First-principles data

Formula	Symmetry	Theory	Calculated band gap [eV]
CaTi2Cu3	P4/mmm, tetragonal	HSE06	0.00